Simulation summary

Compound & Space group & Method & Cell volume per atom [Å³ per atom] \\
\hline
Ba$_5$NiCu$_4$ & Cmcm, no. 63 & r²SCAN & 35 \\
NaCd2GaTe4 & I-42m & r2SCAN+rVV10 & 34 \\
CsYTiNbO$_6$F & P2$_1$, no. 4 & HSE06 & 15 \\
B$_5$C$_2$N$_5$ & Cc, no. 9 & r2SCAN+rVV10 & 9 \\